First-principles data

| crystal | space group | case | functional | remark | substitution energy [eV] |
|---|---|---|---|---|---|
| orthorhombic Ag₄Zn₂Al | Cmmm | Si incorporated on the Al sublattice, site fraction 1/4 | SOGGA11 | doubtful: it includes the strain energy of another functional's geometry | 0.77 |
| trigonal Sc₂In₃GaN₆ | P3m1 | Hg incorporated on the In sublattice (site 1 of 3), site fraction 1/9 | HSE06 | doubtful: it includes the strain energy of another functional's geometry | 3.76 |
| chalcopyrite CdGeP₂ | - | vanadium incorporated on the Ge sublattice, site fraction 1/8 | r2SCAN+D3(BJ)-ATM | doubtful: it includes the strain energy of another functional's geometry | -0.01 |
| monoclinic ScAgV₂O₇ | C2 | W incorporated on the vanadium sublattice, site fraction 1/6 | WC | doubtful: it includes the strain energy of another functional's geometry | 2.14 |
| orthorhombic Ga₅Al₂As₇ | Imm2 | Si incorporated on the Ga sublattice (site 3 of 3), site fraction 1/10 | HSE06 | doubtful: it includes the strain energy of another functional's geometry | 1.89 |
| IrO2 | P42/mnm | Er substituting for Ir, 1 in 8 | PET-OMat-S (machine-learned potential) | - | -6.16 |
| LaNi6Si4 | P-6m2 | Ga substituting for Si (9-fold site), 1 in 12 | r2SCAN+rVV10 | - | 0.77 |
| wurtzite GaAs | P63mc | Ag substituting for Ga, 1 in 18 | LDA | doubtful: it includes the strain energy of another functional's geometry | 1.89 |
| rhombohedral Sc₃GaO₆ | R3̄ | Pb incorporated on the Sc sublattice, site fraction 1/12 | r2SCAN+rVV10 | - | 8.24 |
| hexagonal YScPt₄Al₂ | P6̄m2 | Ge incorporated on the Al sublattice, site fraction 1/8 | SCAN+rVV10 | doubtful: it includes the strain energy of another functional's geometry | 0.94 |
| Y2CS | R-3m | Si substituting for C, 1 in 7 | LDA | doubtful: it includes the strain energy of another functional's geometry | 0.53 |
| orthorhombic Sr₂MnPt₃Si₄ | C222 | Pd incorporated on the Pt sublattice (4-fold site), site fraction 1/9 | PET-OMat-S (machine-learned potential) | - | 0.51 |
| tetragonal Ag₂TlAlS₄ | I4̄ | In incorporated on the Al sublattice, site fraction 1/4 | PET-OMat-S+D3(BJ) (machine-learned potential) | - | 1.37 |
| GeS | R3m | P substituting for S, 1 in 16 | LDA | - | 0.95 |
| cubic NaHgPbSb | F4̄3m | Bi incorporated on the Sb sublattice, site fraction 1/8 | LDA | doubtful: it includes the strain energy of another functional's geometry | -0.07 |
| Y5Pt2Ag | Fmmm | Ir substituting for Pt, 1 in 8 | SevenNet-0 (machine-learned potential) | doubtful: it relaxed to a cell whose proportions differ from the given one's by over 8% | 0.52 |